Calculated properties

We ran r2SCAN meta-GGA on an H atom (of a hydroxyl; nearest O at 0.986 and 1.75 Å; its O has Ga at 1.86 Å (which has 4 O), Zn at 1.97 Å (4 O)) at interstitial H (charge +1; as a hydroxyl; nearest metals Ga at 2.4 Å, Zn at 2.4 Å, Ga at 2.7 Å, Ga at 2.7 Å and Zn at 2.9 Å) in amorphous Ga-Zn mixed oxide with a molar Ga-to-Zn ratio of 1:1 (remark: such values missed their lab check, which had only other elements; a learned potential made the glass; includes a lasting rearrangement of the glass) and found that its C_Q(²H) is 0.227 MHz and its η_Q is 0.11.